- methylated amorphous SiO2 with 2.8 × 10¹⁴ Si-CH3/cm² and 1.4 × 10¹⁴ OH/cm² (SiOCH model), reaction O-H* + SiH2(NEt2)2 → O-SiH2(NEt2)* + HNEt2 (SiH2(NEt2)2 = bis(diethylamino)silane), 1.45 nm² periodic slab model: optB88-vdW//r2SCAN+rVV10 (remark: not checked against measurements; one patch of a glass that a learned potential made; the slab may have a lower form) reaction energy (from the separated reactants to the adsorbed products) -1.46 eV, reaction energy (from the separated reactants to the separated products) -1.03 eV, desorption energy of the gaseous product 0.43 eV
- clean (110) surface of InP, reaction Zn (adatom) + In (top layer) → Zn (top layer) + In (adatom) (an adatom's exchange into the top layer), 1.47 nm² simulation cell: r2SCAN+rVV10 zero-point correction to the activation barrier -0.02 eV, zero-point correction to the reaction energy -0.01 eV
- the gas-phase ligand exchange HfF4 + SiH2Cl2 → HfHF3 + SiHCl2F: PBE0-D3(BJ)//ωB97X-D3(BJ) (remark: not checked against measurements) transition-state enthalpy at 298 K (relative to the separated reactants, singlet path, step 1 of 2) 65.6 kJ/mol
- a free-standing (-111) film of 8 cation layers cut from monoclinic (P21/c) ZrO2, bare: r2SCAN+rVV10 (remark: not checked against measurements) effective coordination number in cation layer 1 (counted from the surface, mean of both faces) 5.8, effective coordination number in cation layer 2 (counted from the surface, mean of both faces) 6.8, effective coordination number in cation layer 3 (counted from the surface, mean of both faces) 6.7, effective coordination number in cation layer 4 (counted from the surface, mean of both faces) 6.7
- dissociative electron attachment to gas-phase MoBr(CO)4 yielding Br⁻ and Mo(CO)4: r2SCAN-D4//ωB97X-D3(BJ) (remark: not checked against measurements) thermochemical threshold energy at 0 K -0.74 eV
- SiClF3 on Ni-terminated δ-Ni2Si(100), axes b < a < c: rev-vdW-DF2 zero-point energy change on adsorption 0.02 eV, net Bader charge on the adsorbate -0.02 e, work function change on adsorption (one adsorbate per 1.05 nm²) -0.40 eV, highest harmonic wavenumber of the adsorbate 975 cm-1
- indium gallium zinc oxide (InGaZnO4) in P2/m, vacant O site next to interstitial H, with an ordered cation distribution, O site with local environment 3 In + 1 Zn, mean neighbour distance 2.12 Å, net spin moment 1 μB when the charge is +2 and 0 μB when it is +1, in a metastable geometry when it is +1: DD-r2SCAN (remark: one charge is never the lowest (negative U); the pair isn't bound at some charges) transition level above valence band (+2/+1) 2.92 eV, transition level below conduction band (+2/+1) 1.16 eV
- gas-phase dissociative electron attachment e⁻ + HiPr-fmd → CH3CHNHCHNCH(CH3)2 + CH3⁻, parent molecule: N,N'-diisopropylformamidine: PBE0-D3(BJ)//ωB97X-D3(BJ) (remark: not checked against measurements) thermochemical threshold energy at 0 K 3.39 eV
- CH3CH2C on the mixed aluminum/scandium-terminated Al3Sc (111) surface: rev-vdW-DF2 net Bader charge on the adsorbate -1.80 e, work function change on adsorption (one adsorbate per 1.16 nm²) -0.17 eV, highest harmonic wavenumber of the adsorbate 3013 cm-1
- symmetrical Σ83 tilt boundary in f.c.c. silver with boundary plane (119) and misorientation axis [1-10]: RPBE (remark: not checked against measurements; a lower structure may exist; the cut leaves faces that lie above the crystal's plain ones; may depend on the cell's size) work of separation 1.09 J/m²
- hydroxylated α-Al2O3(0001) with a bridging OH density of 15.3 nm⁻², band of the O-H stretch of OH bonded to two Al (one mode per cell) at the reacting site after the step O-H* + MoOCl4 → O-MoOCl3* + HCl, slab model with a cell area of 1.4 nm²: rev-vdW-DF2 (remark: such values missed their lab check in r2SCAN+rVV10; the product may have lower forms) harmonic wavenumber 3697 cm-1
- Sn-substituted perovskite CaTiO3 (7 Sn on Ti sites per 8 formula units), one stress-free SQS supercell, P-1 symmetry, a_pc ≤ b_pc ≤ c_pc: DFT-LDA (remark: the same calculation in PBEsol on the r2SCAN+rVV10 structure missed its lab check) optical permittivity along a 4.43, optical permittivity along b 4.49, optical permittivity along c 4.47
- vapor-phase ligand metathesis of Rh(CH2CHCH2)3 with Al(CH3)3 giving Rh(CH2CHCH2)2(CH3) and Al(CH2CHCH2)(CH3)2: PBE0-D3(BJ)//ωB97X-D3(BJ) (remark: not checked against measurements) reaction enthalpy at 298 K 66.3 kJ/mol
- Co(0001) (clean surface), ordered monolayer of the carboxylic acid C9H18O2 (R-COOH → RCOO* + ½ H2, R = octyl): rev-vdW-DF2 (remark: not checked against measurements; a small difference, which magnifies errors) reaction energy per added molecule (on going from 3.81 to 4.76 per nm², negative if favourable) -1.7 eV, reaction energy per added molecule (on going from 4.76 to 5.44 per nm², negative if favourable) -1.2 eV
- interstitial H near the interface of Si3N4 on the polar faces of GaN, 5.4 Å into the GaN from interface 2, the N face, (000-1), of GaN against Si3N4, bonded to 1 Ga + 1 N at charge +1, bonded to 3 Ga at charge -1: TASK (remark: one site in one model; the H stays a proton, with its electrons on the stack's own atoms; the same calculation in HSE06 missed its lab check) effective correlation energy U (charge 0) -1.79 eV
- RhTe in P63/mmc: r2SCAN with spin–orbit coupling + Boltzmann transport (remark: the same calculation in r2SCAN missed its lab check) phonon-limited resistivity at 373 K (along a) 37.4 μΩ cm, phonon-limited resistivity at 373 K (along c) 31.7 μΩ cm, phonon-limited resistivity at 373 K (averaged over directions) 35.3 μΩ cm
- C interstitial at SiO2/4H-SiC interfaces on the two polar faces, 3.3 Å into the amorphous SiO2 from interface 1, the Si face, (0001), of 4H-SiC against SiO2, bonded to 1 O + 1 Si at charge +2, bonded to 1 O + 2 Si at charge -2, Fermi level at the VBM of 4H-SiC, against graphite: DFT (r2SCAN) (remark: one site in one model; a lower electronic state wasn't relaxed; includes a wider rearrangement of the stack; not checked against measurements) formation energy (charge -2) 10.21 eV
- 4H-SiC(0001), with one OH on each top Si atom, reaction O-H* + SiMe3(NMe2) → O-SiMe3* + HNMe2 (first ligand exchange), 0.98 nm² simulation cell: rev-vdW-DF2//r2SCAN+rVV10 (remark: not checked against measurements; on the hexagonally stacked one of this polytype's two terraces) adsorption energy before reaction (negative if bound) -0.55 eV, reaction energy (from the separated reactants to the separated products) -0.32 eV, reaction energy (from the separated reactants to the adsorbed products, before desorption) -0.91 eV, desorption energy of the gaseous product 0.59 eV
- an extra La atom in amorphous SiBCN with 8% H, charge +3, Fermi level at mid-gap, mean over cells' lowest sites: DFT (r2SCAN) (remark: not checked against measurements; the glass is a bond-switching model; the guest binds to a flaw of the glass in some cells; the glass settled further in some cells) solution energy (against bulk La) -1.89 eV, solution energy (against a free La atom) -5.82 eV
- coplanar F_S–V_S defect pair in 2D 2H-MoS2 (free-standing monolayer): rev-vdW-DF2 (remark: such values missed their lab check) transition level above valence band (+1/0) 0.64 eV, transition level below conduction band (+1/0) 1.08 eV, transition level relative to the vacuum level (+1/0) -5.52 eV, transition level above valence band (0/-1) 1.69 eV, transition level below conduction band (0/-1) 0.04 eV, transition level relative to the vacuum level (0/-1) -4.47 eV
- the gas-phase addition MoOCl4 + HI → Mo(OH)Cl4I: ωB97X-D3(BJ) H-I distance (broken bond, in the product) 2.66 Å, H-I Mayer bond order (broken bond, in the product) 0.04, Mo-I distance (new bond in the product) 2.70 Å, Mo-I Mayer bond order (new bond in the product) 1.14, H-O distance (new bond in the product) 0.97 Å, H-O Mayer bond order (new bond in the product) 0.91
- aqueous cleavage of the Ti-N bond of Ti(OOH)(OH)2-NHTi(OH)3 (a cluster model of titanium nitride in peroxide) by HO2⁻ (keeping its O-O bond), 3 added explicit waters, c(etchant) = 1 mol/L, via initial addition of the new group to the metal: ωB97M-V/SMD//B3LYP-D4 (remark: this method missed its lab check; includes the metal's uptake of water; the metal may hold too few waters; forms with a further bridge, which can be much lower, were left out) electronic energy of the reactant complex relative to the separated reactants -116.9 kJ/mol, electronic energy of the first intermediate relative to the separated reactants (with the bond whole and a new group other than water on the metal) -122.2 kJ/mol, electronic energy of the second transition state relative to the separated reactants (2 H transfers) -97.8 kJ/mol, electronic energy of the second intermediate relative to the separated reactants (with the bond whole and a new group other than water on the metal) -138.0 kJ/mol, electronic energy of the third transition state relative to the separated reactants (Ti-O forms and H transfer) -126.3 kJ/mol, electronic energy of the third intermediate relative to the separated reactants (with the bond whole and a new group other than water on the metal) -163.1 kJ/mol
- formation of PtH(CH3O)Cl2(CO) from PtCl2(CO) and CH3OH by gas-phase oxidative addition: transition-state theory with Eckart tunneling on PW6B95-D3(BJ)//ωB97X-D3(BJ) (remark: the same calculation in ωB97M-V missed its lab check on rates; may be far slower at low pressure; the pair may be trapped as a complex) log10 of the rate constant in cm³ molecule⁻¹ s⁻¹ (100 °C, high-pressure limit) -25.4, log10 of the rate constant in cm³ molecule⁻¹ s⁻¹ (200 °C, high-pressure limit) -23.1, log10 of the rate constant in cm³ molecule⁻¹ s⁻¹ (300 °C, high-pressure limit) -21.5, log10 of the rate constant in cm³ molecule⁻¹ s⁻¹ (400 °C, high-pressure limit) -20.4
- free-standing (100)-cut membrane of rutile-structured TiO2 (P42/mnm) comprising 6 cationic layers, ε_xx = ε_yy = -2%, clean slab: r2SCAN+rVV10 (remark: not checked against measurements) mean cation Bader charge in cation layer 1 (counted from the surface, mean of both faces) 2.27 e, mean cation Bader charge in cation layer 2 (counted from the surface, mean of both faces) 2.35 e, mean cation Bader charge in cation layer 3 (counted from the surface, mean of both faces) 2.35 e